DFT results

optB86b-vdW gives rhombohedral RhCo(112̄0) surface (R3̄m, No. 166) (7.8 Å film) a density of states within about 0.2 eV of the Fermi level of 1.560 states/eV per atom, a spin polarisation near the Fermi level of -18.88 % and a largest spin moment on one atom of 1.872 μB.
rev-vdW-DF2 gives tetragonal K₃PtO₂(100) surface (P4₂/mnm, No. 136) (9.4 Å film) a density of states within about 0.2 eV of the Fermi level of 1.452 states/eV per atom.
WC predicts that hexagonal CoAg(112̄0) surface (P6̄m2, No. 187) (5.3 Å film) has a density of states within about 0.2 eV of the Fermi level of 1.063 states/eV per atom, a spin polarisation near the Fermi level of -64.97 % and a largest spin moment on one atom of 1.822 μB.
PBE predicts that CsCl-type LiPd(110) surface (Pm3̄m, No. 221) (8.3 Å film) has a density of states within about 0.2 eV of the Fermi level of 0.395 states/eV per atom.
rVV10 gives rhombohedral MgSiTe₃ (R3m, No. 160) (remark: doubtful: the k-mesh, or the interpolation on it, may be too coarse) a density of states within about 0.2 eV of the Fermi level of 0.508 states/eV per atom.
LDA gives a sheet of CrSbS3 (P3m1) (2 layers) a density of states within about 0.2 eV of the Fermi level of 0.462 states/eV per atom, a spin polarisation near the Fermi level of 87.13 % and a largest spin moment on one atom of 2.884 μB.
PBEsol predicts that tetragonal Hf₂VRh(110) surface (P4/mmm, No. 123) (4.5 Å film) has a density of states within about 0.2 eV of the Fermi level of 1.154 states/eV per atom.
PBEsol predicts that tetragonal MgMnN₂(110) surface (I4̄2d, No. 122) (9.6 Å film) (remark: doubtful) has a density of states within about 0.2 eV of the Fermi level of 0.659 states/eV per atom.
rVV10 predicts that an atomically thin sheet of trigonal TiSTe (P3m1, No. 156) (4 layers) (remark: doubtful) has a density of states within about 0.2 eV of the Fermi level of 0.396 states/eV per atom.
WC gives hexagonal SrAu₂(112̄0) surface (P6/mmm, No. 191) (7.2 Å film) a density of states within about 0.2 eV of the Fermi level of 0.271 states/eV per atom.
PBEsol gives the (10-10) surface of CrMnTe2 (P-3m1) (3.5 Å film) a density of states within about 0.2 eV of the Fermi level of 0.721 states/eV per atom, a spin polarisation near the Fermi level of 6.10 % and a largest spin moment on one atom of 3.734 μB.
vdW-DF-C09 predicts that the (112̄0) facet of hexagonal calcium magnesium silicide (CaMgSi) (P6̄m2, No. 187) (9.1 Å film) has a density of states within about 0.2 eV of the Fermi level of 0.598 states/eV per atom.
PBEsol predicts that tetragonal CoNiAl₂(110) surface (P4/mmm, No. 123) (6.0 Å film) (remark: doubtful) has a density of states within about 0.2 eV of the Fermi level of 0.634 states/eV per atom.
LDA predicts that an atomically thin sheet of monoclinic NbMoSe₄ (Cm, No. 8) (2 layers) has a density of states within about 0.2 eV of the Fermi level of 0.652 states/eV per atom.
PBE+D3(BJ) gives an atomically thin sheet of monoclinic PdTiMoS₆ (Cm, No. 8) (1 layer) a density of states within about 0.2 eV of the Fermi level of 0.237 states/eV per atom.
LDA predicts that trigonal PtNiAl₃(112̄0) surface (P3m1, No. 156) (6.2 Å film) has a density of states within about 0.2 eV of the Fermi level of 0.397 states/eV per atom.
PBEsol predicts that tetragonal Ni₂TlS₂(100) surface (I4/mmm, No. 139) (5.6 Å film) has a density of states within about 0.2 eV of the Fermi level of 0.871 states/eV per atom.
PBE gives a thin film exposing the (001) face of cobalt metal (Co) (about 9 Å thick, with Ru for the outermost Co) a density of states within about 0.2 eV of the Fermi level of 1.394 states/eV per atom, a spin polarisation near the Fermi level of -33.07 % and a largest spin moment on one atom of 1.707 μB.
PBE+D3(BJ) gives a sheet of HfNb3S8 (P-3m1) (1 layer) a density of states within about 0.2 eV of the Fermi level of 0.415 states/eV per atom.
PBE predicts that ZrGe (P63/mmc) has a density of states within about 0.2 eV of the Fermi level of 0.352 states/eV per atom and a mean Fermi velocity of 4.486 10⁵ m/s.
PBEsol gives the (100) surface of W2Mo (Cmmm) (9.0 Å film) (remark: doubtful) a density of states within about 0.2 eV of the Fermi level of 0.877 states/eV per atom.
PBE predicts that rhombohedral CaGeSi(112̄0) surface (R3m, No. 160) (11.8 Å film) has a density of states within about 0.2 eV of the Fermi level of 0.219 states/eV per atom.
PBE predicts that CoSn2 (I4/mcm) has a density of states within about 0.2 eV of the Fermi level of 0.531 states/eV per atom.
r2SCAN gives the (010) surface of WTiSi2 (P-6m2) (8.9 Å film) a density of states within about 0.2 eV of the Fermi level of 0.723 states/eV per atom.